DFT results

r2SCAN + spin-orbit coupling predicts that triclinic C20H20N2O8Zn [P-1] has a valence spin splitting of 0.00 meV, a valence spin splitting coefficient α of 0.00 eV Å, a conduction spin splitting of 0.00 meV and a conduction spin splitting coefficient α of 0.00 eV Å.